Computed values

According to r2SCAN, the oxygen vacancy with an added hydrogen atom near the interface of monoclinic HfO2(001) deposited on amorphous SiO2 (2.0 Å into the amorphous SiO2 from interface 1) (remark: one site in one model; includes a wider rearrangement of the stack; not checked against measurements) has a binding energy (positive if bound) relative to interstitial H 3.2 Å into the amorphous SiO2 (Fermi level at mid-gap of monoclinic HfO2) of 0.11 eV.